According to r2SCAN, tetragonal Y$_3$Rh$_2$Sn (#123) has an intensity reflection coefficient at 450 nm of 46 %, an intensity reflection coefficient at 550 nm of 51 %, an intensity reflection coefficient at 633 nm of 48 % and an intensity reflection coefficient at 650 nm of 48 %.

According to r2SCAN+rVV10, monoclinic ordered MnTe$_{1.5}$Se$_{0.5}$ (#6) has a C$_{44}$ of 28.4 GPa, a C$_{55}$ of 10.8 GPa, a C$_{66}$ of 11.3 GPa, a C$_{15}$ of -0.3 GPa, a C$_{25}$ of 7.7 GPa and a C$_{35}$ of -7.0 GPa.